First-principles data

At the DD-RSH-CAM level, a ruthenium-on-zirconium substitution (RuZr) in zircon-type ZrSiO4 shows a nearest-neighbor Ru-O distance (charge state +2) of 1.92 angstrom, a distance of the Ru atom from the lattice site, charge +2 of 0.17 angstrom, a nearest-neighbor Ru-O distance (charge state +1) of 1.94 angstrom, a distance of the Ru atom from the lattice site, charge +1 of 0.36 angstrom, a nearest-neighbor Ru-O distance (charge state 0) of 2.01 angstrom and a distance of the Ru atom from the lattice site, charge 0 of 0.09 angstrom.